Computed values

gas-phase reaction GaEt3 + H2S → GaEt2(SH) + C2H6 / r2SCAN-D4//PBE0-D3(BJ) (remark: not checked against measurements) / reaction enthalpy at 298 K -129.8 kJ/mol
gas-phase silylation ScCp2Cl + SiH4 → Sc(SiH3)Cp2 + HCl / r2SCAN-D4//ωB97X-D3(BJ) (remark: not checked against measurements) / reaction enthalpy at 298 K 200.8 kJ/mol
gas-phase reaction WF6 + Si(O)(OSiH3)2 → W(OSiF(OSiH3)2)F5, second reactant: a molecular model of a silanone, which is an Si=O; surface modeled: silica / r2SCAN-D4//ωB97X-D3(BJ) (remark: not checked against measurements) / reaction enthalpy at 298 K -339.9 kJ/mol
gas-phase reaction MoO2Br2 + Si(NH2)4 → MoO(NHSi(NH2)3)(OH)Br2, second reactant: a molecular model of an amino group; surface modeled: silicon nitride / r2SCAN-D4//ωB97X-D3(BJ) (ωB97X-V for some structures) (remark: not checked against measurements; the new group bends back onto the metal, which a surface may not allow) / reaction enthalpy at 298 K -32.3 kJ/mol
the gas-phase reaction Al(CH3CH(CH2)CH3)2(Me-amd) → Al(CH3CH(CH2)CH3)2 + Me-amd, Me-amd: N,N'-dimethylacetamidinate / RPBE//PBE0-D3(BJ) (remark: not checked against measurements) / reaction enthalpy at 298 K 407.9 kJ/mol
protonolysis reaction TaBr5(g) + CH3OH(g) → Ta(CH3O)Br4(g) + HBr(g) / PW6B95-D3(BJ)//ωB97X-D3(BJ) (remark: the same calculation in ωB97M-V missed its lab check on transition metals' reaction enthalpies) / reaction enthalpy at 298 K -36.3 kJ/mol
gas-phase reaction W(OiPr)5 → W(OH)(OiPr)4 + propene / ωB97M(2)//PBE0-D3(BJ) (remark: not checked against measurements) / reaction enthalpy at 298 K 72.7 kJ/mol
gas-phase reaction SiHMe(OEt)2 + H2O → SiH(OH)(OEt)2 + CH4 / ωB97M-V//PBE0-D3(BJ) / reaction enthalpy at 298 K -110.9 kJ/mol / Gibbs energy of reaction at 298 K and 1 bar -108 kJ/mol / Gibbs energy of reaction at 500 K and 1 bar -105 kJ/mol / Gibbs energy of reaction at 700 K and 1 bar -102 kJ/mol
gas-phase reaction InEt → InH + C2H4 / PBE0-D3(BJ) (remark: not checked against measurements) / reaction enthalpy at 298 K 115.3 kJ/mol / reaction entropy at 298 K and 1 bar 121 J/(mol K)
vapor-phase conversion of Co(CO)3 and N2O to CoO(CO)3 and N2 via oxygen transfer / PBE0-D3(BJ)//ωB97X-D3(BJ) (remark: the same calculation in ωB97M-V missed its lab check on transition metals' reaction enthalpies) / reaction enthalpy at 298 K -64.1 kJ/mol
gas-phase reaction CoHI → Co + HI / ωB97M(2)//PBE0-D3(BJ) (remark: not checked against measurements; spin-orbit coupling is treated only roughly) / reaction enthalpy at 298 K 205.5 kJ/mol
the gas-phase reaction In(iBu)3 → InH(iBu)2 + Me2C=CH2 / ωB97M(2)//PBE0-D3(BJ) (remark: not checked against measurements) / reaction enthalpy at 298 K 86.3 kJ/mol